Computed values

Task: estimate the r2SCAN result for MgAlPS [Pmc21].
Answer: crystal density 2.20 g cm⁻³ and atomization energy per atom 4.08 eV per atom

Q: What does PBE give for Gd3GaS6 [P21/c]?
A: The crystal density is 5.40 g cm⁻³, the energy relative to the most stable decomposition products is 110 meV/atom and the atomization energy per atom is 4.85 eV per atom.